Computed values

Si(PO4)(OH) in P21/c; r2SCAN+rVV10; calculated density 3.34 g/cm^3; energy above the lowest-energy combination of other phases -5 meV per atom; cohesive energy 5.50 eV/atom
Mn2Fe3Ga3 in Pmmm; r2SCAN meta-GGA; calculated density 7.80 g/cm^3; energy above the lowest-energy combination of other phases 47 meV per atom; cohesive energy 3.76 eV/atom; DOS(EF) 0.51 per eV per atom